Simulation summary

TiCo3Al2(110) slab (P4/mmm, #123), d_slab = 8.2 Å
functional: DFT (PBEsol)
net magnetic moment: 0.0 μB per atom

Cr2CuC (Pmmn, #59)
functional: DFT (PBEsol)
highest zone-centre vibration of the computed cell: 731.7 cm⁻¹

Ga2AlN2As (P3m1, #156), substitutional Si impurity at the Al site (3-fold site), 1/6 substitution
functional: hybrid DFT (HSE06)
density of states within about 0.4 eV of the Fermi level: 0.117 states/eV per atom

PtSSe (P-3m1, #164), nanosheet, 3 layers thick
functional: rev-vdW-DF2
calculated smallest direct gap: 0.890 eV

Cu2CdSnSe3Te (Cm), Ni substituting for Cu, 25% Ni
functional: TASK
net spin moment of the cell: 1.042 μB
largest spin moment on one atom: 0.970 μB

K2NaCrF6(110) slab (Fm-3m, #225), d_slab = 11.7 Å
functional: r2SCAN+rVV10
net magnetic moment: 0.3 μB per atom

TiTa2Nb6(001) slab (C2/m, #12), d_slab = 5.0 Å
functional: DFT (PBEsol)
work function: 3.8 eV

TiAgZnIn (P4mm), (110) surface, 6.3 Å film
functional: DFT (r2SCAN)
mean distance to the nearest neighbour: 2.745 Å
distance between the film's outermost nuclei: 4.669 Å
shortest distance between two atoms: 2.646 Å

NiAs-type AlP, neutral missing P atom, calculated in a cell of 48 atoms
functional: DFT (r2SCAN)
mean outward shift of the defect site's first shell of neighbours: 0.054 Å
largest shift of a host atom: 0.069 Å

ScAuSi (P-6m2), (11-20) surface, 6.3 Å film
functional: r2SCAN+rVV10
work function: 4.5 eV

La2RuSi (R3m), (11-20) surface, 4.2 Å film
functional: DFT (r2SCAN)
surface energy: 1.0 J/m²

ZnMoN2 (P63mc, #186)
functional: optB88-vdW
density of states within about 0.2 eV of the Fermi level: 0.029 states/eV per atom

RuB(10-10) slab (P63/mmc, #194), d_slab = 9.8 Å
functional: r2SCAN+SOC
remark: doubtful: it includes the strain energy of another functional's geometry
surface energy: 2.2 J/m²

Sc6Ga2O (Fm-3m)
functional: DFT (PBEsol)
bulk modulus: 87 GPa

PbI2 (P3m1, #156), nanosheet, 2 layers thick
functional: MGGAC
ionization potential: 6.8 eV

EuCuGa3 (I4mm, #107)
functional: PET-OMat-S (machine-learned potential)
remark: not the ground state
formation energy: -0.4 eV per atom

CrCo5Al4(110) slab (P4/mmm, #123), d_slab = 6.0 Å
functional: DFT (r2SCAN)
remark: doubtful
work function: 4.9 eV

Ti2Cr2CN3 (R-3m, #166), neutral Cr antisite on the Ti site, supercell size: 32 atoms, reference: pure elements
functional: PET-OMat-S (machine-learned potential)
formation energy: 2.6 eV

SrPtAgGa2(100) slab (P4/nmm, #129), d_slab = 4.4 Å
functional: r2SCAN+SOC
remark: doubtful: it includes the strain energy of another functional's geometry
surface energy: 0.9 J/m²

Ga2GeTe (I-42d, #122)
functional: DFT (r2SCAN)
volume: 27 Å³ per atom

Cs3Ag3As2 (R-3m, #166)
functional: DFT (PBEsol)
hole mass (harmonic mean over directions): 0.931 m_e
shear modulus (Hill average): 8.12 GPa
Young's modulus (Hill average): 21.69 GPa
elastic constant C11: 33.56 GPa
elastic constant C12: 11.84 GPa
elastic constant C13: 16.94 GPa

Rb3NbSe3Te (R3m, #160), neutral Nb antisite on the Te site, calculated in a cell of 32 atoms
functional: vdW-DF-cx
net spin moment of the cell: 5 μB
largest spin moment on one atom: 2.520 μB

Ga4B3As7 (Cm, #8), substitutional Zn impurity at the Ga site (site 3 of 4), 1/12 substitution
functional: WC
remark: doubtful
net spin moment of the cell: 0.000 μB
largest spin moment on one atom: 0.000 μB

Li2SnS3 (C2/c)
functional: DFT (PBEsol)
calculated widest gap near the Fermi level: 1.357 eV
calculated gap between filled and empty levels: 1.357 eV
observed: band gap = 2.38 eV (monoclinic)